Simulation summary

1. SnCuLa3Se7 (#173): r²SCAN and r²SCAN+rVV10 (remark: signs depend on the cell's orientation) ions' part of the Pockels coefficient (r51) -0.10 pm/V, ions' part of the Pockels coefficient (r13) 0.63 pm/V, ions' part of the Pockels coefficient (r41) 0.13 pm/V, ions' part of the Pockels coefficient (r33) -0.90 pm/V
2. AlGa3P4 (#121): r2SCAN (remark: signs depend on the cell's orientation) ions' part of the Pockels coefficient (r63) -0.49 pm/V, ions' part of the Pockels coefficient (r41) -0.50 pm/V
3. huntite-type holmium aluminum borate: r2SCAN (remark: signs depend on the cell's orientation) ions' part of the Pockels coefficient (r11) -0.66 pm/V, ions' part of the Pockels coefficient (r41) -0.12 pm/V
4. PdLaSbO6 (#149): r2SCAN (remark: signs depend on the cell's orientation) ions' part of the Pockels coefficient (r22) -0.08 pm/V, ions' part of the Pockels coefficient (r41) -0.63 pm/V
5. SrP (P-62m): r²SCAN and r²SCAN+rVV10 (remark: signs depend on the cell's orientation) ions' part of the Pockels coefficient (r11) -0.03 pm/V
6. Cu2ZnHfS4 (I-42m): r2SCAN (remark: signs depend on the cell's orientation) ions' part of the Pockels coefficient (r41) -1.17 pm/V, ions' part of the Pockels coefficient (r63) -0.38 pm/V
7. Al5As2PSe3 (Pmm2): r2SCAN (remark: signs depend on the cell's orientation) ions' part of the Pockels coefficient (r51) -0.19 pm/V, ions' part of the Pockels coefficient (r23) 0.44 pm/V, ions' part of the Pockels coefficient (r42) 0.44 pm/V, ions' part of the Pockels coefficient (r13) -0.40 pm/V, ions' part of the Pockels coefficient (r33) 0.01 pm/V
8. 4H-cadmium bromide: r²SCAN and r²SCAN+rVV10 (remark: signs depend on the cell's orientation) ions' part of the Pockels coefficient (r33) 0.05 pm/V, ions' part of the Pockels coefficient (r51) 0.08 pm/V, ions' part of the Pockels coefficient (r13) 0.03 pm/V
9. Si3As4 (#215): r2SCAN (remark: signs depend on the cell's orientation) ions' part of the Pockels coefficient (r41) 0.33 pm/V
10. Zn2TeSe (#160): r²SCAN and r²SCAN+rVV10 (remark: signs depend on the cell's orientation) ions' part of the Pockels coefficient (r33) 0.25 pm/V, ions' part of the Pockels coefficient (r22) 0.14 pm/V, ions' part of the Pockels coefficient (r13) 0.13 pm/V, ions' part of the Pockels coefficient (r51) 0.10 pm/V
11. CuGaTeS (Cc): r2SCAN (remark: signs depend on the cell's orientation) ions' part of the Pockels coefficient (r23) -0.52 pm/V, ions' part of the Pockels coefficient (r42) -0.58 pm/V, ions' part of the Pockels coefficient (r51) 0.62 pm/V, ions' part of the Pockels coefficient (r13) 0.45 pm/V, ions' part of the Pockels coefficient (r53) 0.66 pm/V, ions' part of the Pockels coefficient (r31) -0.34 pm/V
12. ZnMgSe2 (#115): r²SCAN and r²SCAN+rVV10 (remark: signs depend on the cell's orientation) ions' part of the Pockels coefficient (r13) 0.06 pm/V, ions' part of the Pockels coefficient (r51) -0.21 pm/V